Simulation summary

BN (space group F-43m), C on N's site next to C on N's site, charge +1, spin 1/2, about C2v symmetry, nucleus: B with 2 N at 1.51 Å and 2 C at 1.59 Å, 1.59 Å from the atom with the most spin
functional: PBEsol on HSE06 geometries
a_iso(¹¹B): -1.23 MHz
axial part b of the boron-11 hyperfine tensor (where A∥ = a + 2b): -0.37 MHz
¹¹B quadrupolar coupling constant CQ: 0.66 MHz
site spin magnetisation (Voronoi-cell integration): 0.007 electrons